Computed values

* Ca₂Br₃Cl [Pm]: PBEsol electron effective mass 0.71 m_0
* Sc₂Al₂SiO₈ [Cm]: PBE (remark: doubtful) electron effective mass 1.74 m_0
* YSc5N6 [P2/m]: r²SCAN (remark: doubtful) electron effective mass 0.23 m_0
* Ga₄Al₂As₃P₃ [P1]: r²SCAN (remark: doubtful) electron effective mass 0.20 m_0